Computed values

1. amorphous Al2O3 with 7.2 OH groups/nm², intact adsorbed InMe3, coverage 0.90 × 10¹⁴ cm⁻²: r²SCAN on r²SCAN+rVV10 geometries (remark: one small patch, and a learned potential made the glass; the surface is metastable, as it has a lower form; at best metastable, as a reacted form is lower; a bond of the surface opens) adsorption-induced vacuum level shift ΔE_vac (relative to the surface without adsorbate) 0.41 eV
2. dehydrated a-SiO2 (strained, exposed Si sites, 1.4 free OH nm⁻²), reacted AlMe2Cl (split into CH3AlCl (on O) and CH3 (on Si)), coverage 0.69 × 10¹⁴ cm⁻²: r²SCAN on r²SCAN+rVV10 geometries (remark: one small patch, and a learned potential made the glass; the surface is metastable, as it has a lower form; other products may be lower) adsorption-induced vacuum level shift ΔE_vac (relative to the surface without adsorbate) -0.40 eV